reactant complex for HfCl4 + Si(NH2)4 → Hf(NHSi(NH2)3)Cl3 + HCl in the gas phase, singlet; second reactant: a molecular model of an amino group; surface modeled: silicon nitride by ωB97M-V//ωB97X-D3(BJ) (remark: not checked against measurements) → enthalpy at 298 K relative to the separated reactants -161.9 kJ/mol
elementary reaction TaI2* + H* → TaI* + HI* on ε-TaN(10-11) with N termination by RPBE//rev-vdW-DF2 (remark: this method puts whole depositions too far uphill) → reaction energy (each species adsorbed separately) 1.98 eV
Pca2₁ Hf0.5Zr0.5O2 with In on 3.12% and Ta on 3.12% of the cation sites, zero stress, one Hf15Zr15InTaO64 special quasirandom structure (SQS) by HSE06 (remark: not checked against measurements) → lattice constant a 5.258 Å, lattice constant b 5.043 Å, lattice constant c 5.072 Å
LiRuGa2 in #225, r2SCAN-relaxed structure by HSE06 → mean Fermi velocity 9.28 ×10⁵ m/s
clean α-Al2O3(0001) surface, ordered monolayer of the carboxylic acid C12H22O2 (R-COOH → RCOO* + H*, R = undec-10-enyl, H* on a surface anion), surface density 5.11 molecules per nm², 1 in each cell by r2SCAN+rVV10 on rev-vdW-DF2 geometries (remark: not checked against measurements) → reaction energy per molecule (from the uncoated surface and the gas, negative if favourable) -3.09 eV
NH2/NH-terminated β-Si3N4(0001) (6.0 NH2/nm², 6.0 NH/nm²), etch step (*N)2(*NH)Si(OCH3) + HF(g) → (*N)2SiF(OCH3)···*NH2 (HF adding across the Si-N back bond (to *NH)), cell area 1.50 nm² by HSE06-D3(BJ)//r2SCAN+rVV10 (remark: r2SCAN+rVV10 missed its lab check on barriers) → activation barrier (from the adsorbed state) 1.49 eV, transition-state energy (relative to the separated reactants) 0.79 eV, reverse barrier 0.30 eV
amorphous InGaZnO4 (cooled at 3 K/ps), O atom (bonded to 1 Ga and 2 Zn at 1.82 to 1.96 Å), defect-free, quenched sample 7 by r2SCAN (remark: such values missed their lab check; a learned potential made the glass) → quadrupole coupling C_Q of ¹⁷O 5.23 MHz, field-gradient asymmetry η 0.32
amorphous oxide with a metal composition of In:Ga:Zn = 1:4:1, O atom (bonded to 2 Ga and 1 Zn; 2.93 Å from the defect) at an O vacancy holding two H (charge 0; as two H on metals; the missing O was bonded to 3 Ga; nearest metals Ga at 1.8 Å, Ga at 2.0 Å, Ga at 2.4 Å, Ga at 2.8 Å and Zn at 3.2 Å) by HSE06 on r2SCAN geometries (remark: such values missed their lab check; a learned potential made the glass) → quadrupole coupling C_Q of ¹⁷O 4.46 MHz
gaseous TiH(OiPr)3 by PBE0-D3(BJ) → Ti-H distance (centre to ligand) 1.704 Å, Ti-O distance (centre to ligand) 1.771 Å, intrinsic atomic orbital charge on the central Ti 1.33 e, Bader charge on the central Ti 2.19 e
oxygen-deficient Al-doped rutile TiO2 (2 Ti-site Al and 1 O vacancy in 8 f.u.), lowest-energy config. found, (001) film, ε_biaxial = +2%, SG Cm, ideal rutile axes a ≤ b by r2SCAN+rVV10 (remark: not checked against measurements; undoped rutile TiO2 comes out much too soft; includes local shifts around the defects) → mean polar displacement of Ti along a 0.051 Å, mean polar displacement of Ti along b 0.051 Å, mean polar displacement of Ti along c 0.039 Å, ionic polarization from formal charges 14.8 μC/cm²
the transition state of the gas-phase protolysis ZrF4 + N2H4 → Zr(NH2NH)F3 + HF, singlet path by ωB97X-D3(BJ) → Zr-F distance (breaking bond) 3.38 Å, Zr-F Mayer bond order (breaking bond) 0.07, H-N distance (breaking bond) 1.65 Å, H-N Mayer bond order (breaking bond) 0.14, Zr-N distance (forming bond) 2.09 Å, Zr-N Mayer bond order (forming bond) 1.03
elementary step Al(CH3CH(CH2)CH3)Br2* → Br* + Al(CH3CH(CH2)CH3)Br* on the Al termination of Al3Ti(110) by rev-vdW-DF2 → Al-Br distance in the transition state (breaking bond) 3.26 Å, magnitude of the transition state's imaginary frequency (rigid slab) 36 cm-1, net Bader charge on the adsorbate in the transition state -1.23 e, zero-point correction to the forward barrier 0.00 eV
gas-phase protolysis MoO2Cl2 + (CH3)2NNH2 → MoO2(CH3N(CH3)NH)Cl + HCl by PW6B95-D3(BJ)//ωB97X-D3(BJ) (remark: the same calculation in ωB97M-V missed its lab check on transition metals' reaction enthalpies) → reaction enthalpy at 298 K -0.5 kJ/mol
diamond cubic Si in Fd-3m, Co on Si's site, neutral, 1 unpaired electron, 1e20 defects/cm³ by PBEsol (partly with r2SCAN force constants) + T-matrix and Boltzmann transport (remark: the same calculation in r2SCAN missed its lab check; leaves out scattering by the defect's spin or reorientation; rough, as its electronic state depends on the k-points) → mean phonon-defect scattering rate from the mass change alone (1 THz) 0.042 ns⁻¹, mean phonon-defect scattering rate from the mass change alone (1.5 THz) 0.25 ns⁻¹, mean phonon-defect scattering rate from the mass change alone (2 THz) 1.1 ns⁻¹, mean phonon-defect scattering rate from the mass change alone (3 THz) 27 ns⁻¹, mean phonon-defect scattering rate from the mass change alone (4 THz) 40 ns⁻¹, mean phonon-defect scattering rate from the mass change alone (6 THz) 24 ns⁻¹
gas-phase ligand exchange Pt(MeCp)(CH3)3 + BCl3 → Pt(MeCp)(CH3)2Cl + BCl2CH3 by PW6B95-D3(BJ)//ωB97X-D3(BJ) (remark: not checked against measurements) → reaction enthalpy at 298 K -16.7 kJ/mol
Co(CO)3(ads) on CoSi2(110) with Co/Si termination by rev-vdW-DF2 (remark: this method missed its lab check) → formation energy (against Co(s), CH4(g), H2O(g) and H2(g)) 3.77 eV